First-principles data

AsCa$_4$OP (space group I4mm, no. 107), H$_{i}$ defect, at the chemical potential limit most favorable to the defect | r2SCAN with HSE06 band edges | energy of defect formation with the Fermi level at the gap centre: 1.24 eV
Ca$_3$GeN$_3$ (space group R-3, no. 148) | DFT-r2SCAN | E$_{form}$: -0.99 eV per atom
chalcopyrite BCuSe$_2$ (space group I-42d, no. 122), V$_{Se}$ defect, at the chemical potential limit most favorable to the defect | r2SCAN with HSE06 band edges (remark: further charges may be stable) | defect formation energy of the +2 charge state for E$_F$ at the valence band edge: 2.07 eV | defect formation energy of the +1 charge state for E$_F$ at the valence band edge: 2.94 eV | defect formation energy of the 0 charge state for E$_F$ at the valence band edge: 2.13 eV | defect formation energy of the -1 charge state for E$_F$ at the valence band edge: 3.18 eV
hexagonal BaS$_3$V (space group P6$_3$/mmc, no. 194), (11-20) slab, S-terminated, with BaVS beneath | DFT-r2SCAN | vacuum work function: 4.86 eV